First-principles data

## orthorhombic intermetallic CaLaIrCu (#38)
PET-OMat-S (machine-learned potential) results
volume per atom: 23.8 Å³ per atom

## Mg2CdZnS4 (Cm)
PET-OMAD-S (machine-learned potential) results
volume per atom: 22.2 Å³ per atom

## Ti2NbMn3 (P4/mmm)
DFT (r2SCAN) results
volume per atom: 13.4 Å³ per atom

## tetragonal tantalum niobium selenide TaNb₄Se₄ (#87)
DFT-PBEsol results
volume per atom: 18.3 Å³ per atom